AuMo₃SeI₅ (space group P1̄) | HSE06 | calculated Eg^dir 2.27 eV